DFT results

PBEsol gives Fe$_{2}$PtNi$_{9}$ [#65] a theoretical density of 10.53 g/cm³, an average nearest-neighbor distance ⟨d$_{NN}$⟩ of 2.448 Å, an a-axis length of 5.005 Å, a b-axis lattice constant of 15.01 Å, a c-axis lattice parameter of 3.507 Å and a mean bond length at the Fe site for 12-fold coordination of 2.474 Å.